Computed values

Task: estimate the r²SCAN with HSE06 band edges result for a substitutional vanadium impurity at the lithium site in α-lithium oxide.
Answer: (4+/3+) charge transition level above the VBM 0.23 eV

Q: What does DD-RSH-CAM give for a copper-on-hafnium antisite defect (CuHf) in Cu2HfSe3 (C2/m)?
A: The (−/2−) charge transition level above the VBM is 0.62 eV, the (−/2−) charge transition level below the CBM is 0.85 eV, the (2−/3−) charge transition level above the VBM is 1.39 eV and the (2−/3−) charge transition level below the CBM is 0.07 eV.

Q: What does hybrid DFT (HSE06) give for F on Te's site in Cu2MgGeTe4 (I-42m)?
A: The (+/−) charge transition level above the VBM is 0.29 eV and the (+/−) charge transition level below the CBM is 0.59 eV.

Task: estimate the DD-RSH-CAM result for a phosphorus-site vacancy (VP) in boron subphosphide (R-3m).
Answer: (+/0) charge transition level above the VBM 1.19 eV, (+/0) charge transition level below the CBM 2.17 eV, (0/−) charge transition level above the VBM 1.38 eV, (0/−) charge transition level below the CBM 1.98 eV, (−/2−) charge transition level above the VBM 2.64 eV and (−/2−) charge transition level below the CBM 0.72 eV